{"compound": "Zr₂IrAl₃ intermetallic", "space_group": "R3̄m", "method": "r2SCAN meta-GGA", "elastic shear modulus [GPa]": 99, "Young's modulus [GPa]": 245}
{"compound": "Ti2TaOs2Ag2", "space_group": "I4/mmm", "system": "(001) surface", "method": "learned potential, on a structure that it relaxed and DFT didn't", "MLIP adsorption energy of CO at the MLIP-relaxed geometry, without DFT relaxation [eV]": -0.13}
{"compound": "aluminum tungsten oxide AlWO₄", "space_group": "C2/m", "method": "r2SCAN meta-GGA", "self-trapping energy E_ST for electrons [eV]": 0.42, "electron polaron level below the CBM [eV]": 1.07}
{"compound": "Mo₄SiSe₈ (100)", "space_group": "F4̄3m", "method": "r²SCAN+rVV10", "ionization energy [eV]": 4.75}
{"compound": "AgIn₂SbTe₂", "space_group": "I4̄m2", "method": "HSE06+D3", "average volume per atom [Å3/atom]": 32.7}
{"compound": "Ti₂GeO₆", "space_group": "Pnnm", "method": "HSE06 hybrid DFT", "computed smallest direct band-gap energy E_g,dir [eV]": 3.33, "calculated density [g/cc]": 4.89, "energy above the lowest-energy combination of other phases [meV atom⁻¹]": 25}
{"compound": "palladium platinum scandium oxide PdPt₃Sc₄O₁₄", "space_group": "C2/m", "method": "r2SCAN meta-GGA", "elastic shear modulus [GPa]": 109, "Young's modulus [GPa]": 278}
{"compound": "TiTa₂Au intermetallic", "space_group": "P4/nmm", "method": "r2SCAN meta-GGA", "ΔH_f [eV/atom]": -0.22}
{"compound": "NpB₆O₁₂", "space_group": "R3̄", "method": "r2SCAN meta-GGA", "remark": "the magnetic order is undecided", "maximum on-site magnetic moment [μ_B]": 1.01, "net magnetization [T]": 0.05, "energy advantage of parallel spin alignment over the best alternative arrangement [meV per magnetic atom]": 0.0}
{"compound": "NdTaO4", "space_group": "C2/c", "method": "G0W0@r²SCAN", "remark": "4f levels left out", "minimum direct gap minus fundamental gap from G0W0 on top of r2SCAN [eV]": 0.17}
{"compound": "Bi2ScO4I", "space_group": "P4/mmm", "method": "DD-r²SCANH with spin-orbit coupling", "excess of the smallest direct bandgap over the fundamental bandgap at the DD-r2SCANH level [eV]": 0.30}
{"compound": "Fe6CoAu2", "space_group": "I4/mmm", "method": "r2SCAN meta-GGA", "computed bandgap energy [eV]": 0.00}
{"compound": "Sr₂Ca₂NiFeMo₂O₁₂", "space_group": "P2₁/c", "method": "r2SCAN meta-GGA", "bulk modulus B [GPa]": 158}
{"compound": "barium strontium arsenide Ba₂SrAs₂", "space_group": "P2₁/c", "system": "(001)-oriented surface", "method": "r2SCAN meta-GGA", "surface energy [J/m²]": 0.51}
{"compound": "barium calcium molybdenum oxide Ba₂CaMoO₆", "space_group": "Fm3̄m", "method": "r2SCAN meta-GGA", "elastic shear modulus [GPa]": 68, "Young's modulus [GPa]": 173}
{"compound": "InAl(PO₄)₂", "space_group": "C2/m", "method": "PBE0", "computed bandgap energy [eV]": 5.90}
{"compound": "ZnSc2O4", "space_group": "Fd-3m", "method": "the study of doping limits (r²SCAN, against HSE06's band edges)", "n-type doping limit (E_CBM − E_F) [eV]": 1.11, "E_pin(p-type) − E_VBM [eV]": 1.86}
{"compound": "calcium magnesium platinum oxide Ca₁₈Mg₅PtO₂₄", "space_group": "P1̄", "method": "PBE0", "calculated density [g/cc]": 3.82, "energy above the lowest-energy combination of other phases [meV atom⁻¹]": 104}
{"compound": "lithium magnesium gallium telluride LiMg₆GaTe₈", "space_group": "F4̄3m", "method": "r²SCAN+rVV10", "bulk modulus B [GPa]": 35}
{"compound": "YNi4P4", "space_group": "P4/mmm", "method": "r2SCAN meta-GGA", "ΔH_f [eV/atom]": -0.75}
{"compound": "scandium titanium carbide Sc₆Ti₃C₈", "space_group": "P3̄1m", "method": "r2SCAN meta-GGA", "bulk modulus B [GPa]": 162}
{"compound": "SiSeS", "space_group": "P21/c", "method": "HSE06 hybrid DFT", "computed bandgap energy [eV]": 3.69}
{"compound": "K2(NO2)(NO3)", "space_group": "P-1", "method": "r2SCAN meta-GGA", "hole polaron level above the VBM [eV]": 3.00, "self-trapping energy E_ST of a hole [eV]": 1.44}
{"compound": "Co3Al4", "space_group": "R-3m", "system": "(01-15) surface", "method": "r2SCAN meta-GGA", "surface energy [J/m²]": 2.07}